Calculated properties

## intermetallic SrAg5In [I-4m2, #119]
HSEsol results
density of states within about 0.2 eV of the Fermi level: 0.332 states/eV per atom

## Ag2 Se1 Te2 [C2/m, #12]
LDA results
density of states within about 0.2 eV of the Fermi level: 0.538 states/eV per atom

## La2SnO, (001) film, about 9 Å thick (on the ordered crystal's own axes), with Lu for the outermost La
GGA-PBEsol results
density of states within about 0.2 eV of the Fermi level: 0.277 states/eV per atom

## intermetallic Sr3PdSn3Bi2 [P-62m, #189], (10-10)-oriented surface, 21.2 Å film
r²SCAN results
density of states within about 0.2 eV of the Fermi level: 0.375 states/eV per atom

## intermetallic Ba2Rh [P4_2/mnm, #136]
LDA results
density of states within about 0.2 eV of the Fermi level: 1.054 states/eV per atom

## TiPd3 [I4/mmm]
r2SCAN+rVV10 results
density of states within about 0.2 eV of the Fermi level: 0.462 states/eV per atom
mean Fermi velocity: 3.877 10⁵ m/s

## LaCuAuGe2 [I-4m2], (100) surface, 10.7 Å film
r2SCAN+rVV10+SOC results
density of states within about 0.2 eV of the Fermi level: 0.383 states/eV per atom

## intermetallic V4CrIr5 [P4/mmm, #123]
GGA-PBEsol results
density of states within about 0.2 eV of the Fermi level: 1.046 states/eV per atom
shear modulus (Hill average): 141.9 GPa
Young's modulus (Hill average): 369.1 GPa
elastic constant C11: 571.5 GPa
elastic constant C12: 109.6 GPa
elastic constant C13: 242.4 GPa